At the r2SCAN meta-GGA level, a boron atom occupying a zinc lattice site (site 1 of 6) in AgGaS5Zn3 (space group P1, No. 1) (sublattice concentration 1/12) shows a lattice constant a of 6.264 Å, a lattice constant b of 6.681 Å, a lattice constant c of 10.21 Å, a mean distance from the doped site to its 4 nearest neighbours of 1.973 Å and a change in volume per atom of -1.755 %.
According to DFT (PBEsol), FeCoPd4 (space group P4/mmm) has a theoretical band gap of 0.00 eV.
According to HSE06+D3(BJ), a copper atom occupying a titanium lattice site in Te4TiZr (space group P2/m, No. 10) (sublattice concentration 1/4) has a substitution energy of 3.54 eV.
At the PET-MAD-S 1.6 (machine-learned potential) level, ScAl2Si (space group I-4m2) shows a formation energy of -0.40 eV per atom.